crystal & symmetry & case & theory & remark & result \\
\hline
TiNb$_2$GeC$_4$ & P3m1, trigonal & - & PBEsol & without LO-TO splitting & maximum zone-center phonon frequency (no LO-TO splitting) 638 1/cm \\
Pb$_3$Ge$_3$S$_2$Se$_4$ & P$\bar{3}$m1, trigonal & - & PET-OMat-S (machine-learned potential) & - & E$_{form}$ -0.37 eV per atom \\
cubic Sn$_3$Y & - & - & WC & without LO-TO splitting & maximum zone-center phonon frequency (no LO-TO splitting) 151 1/cm \\
Mo$_4$S$_3$ & R$\bar{3}$m, rhombohedral & with the lattice vectors of Bi$_4$S$_3$ & r2SCAN+rVV10 & - & electronic density of states near the Fermi level (within about 0.2 eV) 0.738 states/eV per atom \\
TaIrCuIn & F-43m & - & r2SCAN & - & hole effective mass (harmonic mean over directions) 0.727 m₀; G$_H$ 32.89 GPa; isotropic Young's modulus in the Voigt–Reuss–Hill (VRH) scheme 93.74 GPa; second-order elastic constant C$_{11}$ 213.0 GPa; second-order elastic constant C$_{12}$ 206.8 GPa \\
AlScY$_2$O$_6$ & R$\bar{3}$, rhombohedral & [0001] axis strained by +1.6%, remaining dimensions unchanged & PBEsol & - & ε(0) 23.7 \\
CrTlF6 & R-3 & on the lattice of MoTlF6 & r2SCAN & - & total magnetic moment per atom 0.38 μ_B/atom \\
WV$_2$Ti & Immm, orthorhombic & -2% biaxial strain parallel to (100) & PBEsol & - & electronic density of states near the Fermi level (within about 0.2 eV) 1.375 states/eV per atom; ⟨v$_F$⟩ 3.150 10⁵ m/s; elastic strain energy 11.80 meV/atom; average in-plane stress (σ$_{xx}$ + σ$_{yy}$)/2 (tensile > 0) -6.494 GPa \\